crystal & space group & case & method & remark & result \\
\hline
clean Si(001)-(2×1) surface & - & reaction SiH3Cl(g) → SiH2Cl* + H* (dissociative adsorption) at neighbouring atoms of two dimers in one row (bare Ge and bare Ge), 2.36 nm² cell & transition-state theory on r²SCAN+rVV10 & this method missed its lab check on barriers; a state with two lone dangling bonds may have a lower, spin-polarized form & common logarithm of the rate constant in s⁻¹ for the adsorbed reactant to cross the barrier at 400 °C 7.7; common logarithm of the rate constant in s⁻¹ for the adsorbed reactant to cross the barrier at 600 °C 8.5 \\
baddeleyite-type HfO₂ & - & missing oxygen atom paired with tungsten on the hafnium site, on the O site with 3 Hf neighbours at a mean 2.08 Å, net spin 1 μB at charge +3 and 2 μB at charge +2 & r2SCAN & the spin is unsure; the pair isn't bound at some charges; the host also self-traps holes; such energies were too low in their lab check & vertical emission energy for radiative capture of a hole by the defect in charge state +2 1.25 eV; vertical excitation energy from the VBM to the defect level, initial charge state +3 3.17 eV \\
amorphous Ga-Zn-O with Ga:Zn = 5:1 & - & O atom (bonded to 2 Ga and 1 Zn at 1.82 to 2.04 Å), defect-free, quenched sample 7 & r²SCAN with semicore states & such values missed their lab check; a learned potential made the glass & ¹⁷O C_Q 6.03 MHz \\
amorphous In-Ga-O with In:Ga = 1:1 & - & O atom (bonded to 3 Ga; 3.98 Å from the defect) at interstitial H (charge -1; as H on metal; nearest metals Ga at 1.5 Å, Ga at 1.7 Å, Ga at 2.9 Å, In at 3.0 Å and In at 3.3 Å) & LAK on r²SCAN geometries & such values missed their lab check; a learned potential made the glass; usually not the lowest form at this charge & ¹⁷O C_Q 4.29 MHz \\
Janus WSSe homobilayer with atomic sequence S-W-Se-Se-W-S and stacking sequence AbA BcB from bottom to top & - & under a vertical pressure of 2 GPa, sites lettered from the bottom, anions in capitals & HSE06 on r²SCAN+rVV10 geometries & not checked against measurements & energy of the valence band top at the Gamma point measured from the vacuum level above -5.979 eV; VBM weight on layer 1 from the bottom 45 %; VBM weight on layer 2 from the bottom 55 %; K-point conduction-band minimum (CBM) measured from the upper-surface vacuum level -4.081 eV; CBM weight on layer 1 from the bottom 100 %; CBM weight on layer 2 from the bottom 0.00 % \\
an O vacancy with added 2 H near the interface of monoclinic HfO2(001) on amorphous SiO2 & - & 5.9 Å into the monoclinic HfO2 from interface 1 & HISS & one site in one model; a metastable level in HSE06; an unsure charge correction; its depth differs with its charge; the same calculation in HSE06 missed its lab check & (-3/-4) charge transition level above the VBM of monoclinic HfO₂ 6.38 eV \\
ZrHfO₄ & Pc & strontium on the hafnium site, net spin 1 μB at charge +1 and 0 μB at charge 0 & HSE06 & the same atoms are lower as another defect; the host itself traps this carrier about as well & trap level Et − Ev (1+/0) 0.71 eV; trap depth Ec − Et (1+/0) 4.91 eV \\
BN & F-43m & Ni on B's site, charge 0, spin 3/2, about Td symmetry, nucleus: Ni with 4 N at 1.79 Å, part of the defect and with the most spin & r²SCAN on HSE06 geometries & transition-metal guests' couplings missed their lab check; much of the isotropic part may be the PAW potential's error; the orbital term is left out, and may be large & ⁶¹Ni isotropic hyperfine coupling constant a_iso 44.3 MHz \\
amorphous In-Ga oxide (In:Ga = 1:2) & - & O atom (bonded to 2 In and 1 Ga; 2.41 Å from the defect) at an O vacancy with one H 2.7 Å away (charge -1; as H on metal; the missing O was bonded to 1 In and 2 Ga; the metals nearest to the vacant site are Ga at 0.8 Å, In at 2.3 Å, Ga at 2.8 Å, Ga at 3.2 Å and Ga at 3.5 Å) & HSE06 on r²SCAN geometries & such values missed their lab check; a learned potential made the glass; metals trap two of the electrons, and in HSE06 such forms are almost never as stable as charge +1 & ¹⁷O C_Q -3.77 MHz \\
amorphous In-Zn-O with In:Zn = 1:1 & - & O atom (bonded to 2 In and 1 Zn; 3.68 Å from the defect) at an O vacancy (charge 0; the missing O was bonded to 3 In; nearest metals In at 2.0 Å, In at 2.3 Å, In at 2.6 Å, Zn at 3.2 Å and Zn at 3.3 Å) & r2SCAN & not checked against measurements; a learned potential made the glass; it may ionize in a larger cell; with the core hole its sign may differ & initial-state contribution to the O 1s binding energy shift from the average over O atoms in the defect-free film -0.14 eV; initial-state ΔBE(O 1s) vs. the same atom without the defect 0.04 eV \\
amorphous In-Zn-O with In:Zn = 5:1 & - & In atom (bonded to 5 O; to 6 O without the defect; 3.76 Å from the defect) at an O vacancy (charge +2; the missing O was bonded to 2 In and 1 Zn; nearest metals Zn at 2.1 Å, In at 2.5 Å, In at 2.5 Å, Zn at 2.6 Å and In at 3.4 Å) & r2SCAN & not checked against measurements; a learned potential made the glass; without the cell's charged background, about 0.2 eV higher per unit of positive charge; with the core hole its sign may differ & initial-state contribution to the In 1s binding energy shift from the average over In atoms in the defect-free film -0.14 eV; initial-state ΔBE(In 1s) vs. the same atom without the defect 0.04 eV \\
amorphous 3:1:2 indium-gallium-zinc oxide & - & In atom (neighbours O at 2.05, 2.08, 2.09, 2.14 and 2.29 Å; nearest metal Ga at 3.03 Å; 2.59 Å from the defect) at an O vacancy (charge +2; the missing O was bonded to 1 In, 1 Ga and 1 Zn; nearest metals Zn at 1.8 Å, Ga at 2.0 Å, In at 2.6 Å, In at 3.3 Å and In at 3.4 Å) & r2SCAN & not checked against measurements; a learned potential made the glass; the structure isn't a minimum in HSE06; without the cell's charged background, about 0.2 eV higher per unit of positive charge; with the core hole its sign may differ & initial-state contribution to the In 1s binding energy shift from the average over In atoms in the defect-free film 0.29 eV; initial-state ΔBE(In 1s) vs. the same atom without the defect 0.44 eV \\
single Ni adatom on 3% biaxially tensile-strained Au(111) & - & - & transition-state theory on PBEsol with r²SCAN+rVV10's prefactor & not checked against measurements; functionals disagree on its spin & per-path rate constant for hopping in the lowest-barrier direction at 25 °C 5.1e+09 s⁻¹; per-path rate constant for hopping in the lowest-barrier direction at 100 °C 1.9e+10 s⁻¹; per-path rate constant for hopping in the lowest-barrier direction at 250 °C 8.8e+10 s⁻¹ \\
B diffusion along the Rh(111)/Ti-terminated TiN(111) coincidence interface & - & matched at 16:13 surface cells, rotated by 13.9°, TiN strained by -0.4% and -0.4% & RPBE & the same calculation in r2SCAN missed its lab check; an idealized interface & energy of substitutional B relative to the lowest-energy B configuration there 1.13 eV; E(B_i) − E(most stable B state there) 0.00 eV \\
Mo(C₆H₆)₂ on Si-terminated tetragonal MoSi₂(112) & - & - & r²SCAN+rVV10//rev-vdW-DF2 & the same calculation in rev-vdW-DF2 missed its lab check on binding energies & Gibbs free energy change on adsorption (harmonic) at 200 °C and 10 Pa 0.23 eV \\
the reaction MoN(PF3)3* → Mo(PF3)3* + N* on Mo/N-terminated β-Mo2N(001) & - & - & rev-vdW-DF2 & this method missed its lab check; the program warned about an electronic state & barrier height from the adsorbed reactant to the transition state 0.15 eV \\
InGaZnO₄ quenched into the amorphous state at 3 K ps⁻¹ & - & O atom (bonded to 1 In, 1 Ga and 1 Zn; 3.30 Å from the defect) at an O vacancy with one H 2.1 Å away (charge -1; as H on metal; the missing O was bonded to 2 In, 1 Ga and 1 Zn; the metals nearest to the vacant site are In at 1.3 Å, In at 2.1 Å, Ga at 2.3 Å, Zn at 2.7 Å and Ga at 3.4 Å) & r2SCAN & such values missed their lab check; a learned potential made the glass; metals trap two of the electrons, and in HSE06 such forms are almost never as stable as charge +1 & ¹⁷O C_Q 4.40 MHz; quadrupolar asymmetry 0.22 \\
aqueous HCl-assisted H₂O₂ oxidation of the Ge-H bond of Ge(GeH₃)₃-H, a cluster model for germanium & - & 3 further explicit waters, etchant at 1 mol/L, its parts already together, one-step oxidation & ωB97M-V/C-PCM//B3LYP-D4 & this method missed its lab check & Gibbs free energy of the reactant complex relative to the separated reactants at 25 °C 64.1 kJ/mol; ΔG(separated reactants → TS, 25 °C) for concerted formation of Ge–O and H–O and cleavage of Ge–H and O–O 136.9 kJ/mol; G_rel of the product complex (25 °C, reference: infinitely separated reactants) -337.3 kJ/mol \\
SiI₄(a) → SiI₃(a) + I(a) on Ti₅Si₃(0001)-Si/Ti & - & - & RPBE//rev-vdW-DF2 & the program warned about an electronic state; an earlier saddle may be higher; it probably has a faster way to split; no saddle, and the path may rise further & proposed-path barrier height above the adsorbed initial state 0.00 eV; E_max(proposed path) − E(gas-phase reactant) -0.86 eV \\
AlInP₂ & P4̄m2 & germanium on the aluminum site & HSE06 & a charge may not be stable; this method missed its lab check on levels & spectral width of the emission at room temperature (h⁺ capture, initial q = 0) 0.30 eV \\
Co_2 on H-terminated Ge(100)-(2×1), one H per dimer atom & - & lowest form found, including any reaction with the surface & r²SCAN+rVV10 & it reacts with the surface, and a lower structure may well be missing & shortest Co-Co bond length in the cluster 2.43 Å; closest contact with a surface H atom 1.64 Å; cluster charge by Bader (QTAIM) partitioning 0.98 e; sum of the Hirshfeld spin moments of the cluster atoms 3.3 Bohr magnetons; adhesion energy of the cluster to the support, without cluster relaxation energy (positive = attractive) 4.52 eV \\
RuCp2 adsorbed on fluorinated bixbyite Y2O3(111), with 9.3 F per nm² & - & coverage 0.52 per nm², intact & ωB97M-V//r²SCAN+rVV10 & not checked against measurements; one of several forms of this termination & adsorption energy (negative if bound) -0.64 eV \\
gas-phase dissociative electron attachment e⁻ + Ru(OMe)3 → Ru(OMe)2⁻ + OCH3 & - & - & CCSD(T)//ωB97X-D3(BJ) & not checked against measurements & thermodynamic threshold energy at 0 K 1.35 eV \\
GaAs & - & platinum on the gallium site, charge -2, spin 1/2, about Cs symmetry, nucleus: As with 4 Ga at 2.45 to 2.48 Å, 6.26 Å from the atom with the most spin, mean of 2 alike & HSE06 & - & CQ(⁷⁵As) -11.4 MHz; η_EFG 0.59; net unpaired spin inside the atomic Voronoi polyhedron 0.022 electrons; PAW-sphere s spin population of the atom 0.002 electrons; p-orbital spin population in the atom's PAW sphere 0.011 electrons \\